Simulation summary

compound, method, remark, B-H distance in the transition state (breaking bond) [Å], magnitude of the transition state's imaginary frequency (rigid slab) [cm-1], net Bader charge on the adsorbate in the transition state [e], zero-point correction to the forward barrier [eV]
dissociation of adsorbed BHI into adsorbed BI and H on Mo(321), rev-vdW-DF2, "a lower path, on which other bonds change too, may exist; further bonds break past the saddle", 1.94, 854, -0.87, -0.09
dissociation of adsorbed BHCl into adsorbed BCl and H on Cu(111), rev-vdW-DF2, -, 1.82, 629, -0.22, -0.10